Simulation summary

formula  space group  functional  result
Mg3Rh2IrIn3  P-62m  r2SCAN  imaginary part of the interband dielectric function at 3 eV 12; imaginary part of the interband dielectric function at 5 eV 8.3
C17H16N4S  No. 2  r2SCAN+rVV10  first-neighbor distance r(H–N) 1.02 Å; first-neighbor distance r(C–H) 1.08 Å; first-neighbor distance r(C–N) 1.18 Å; smallest carbon–carbon separation d_min 1.37 Å; first-neighbor distance r(C–S) 1.63 Å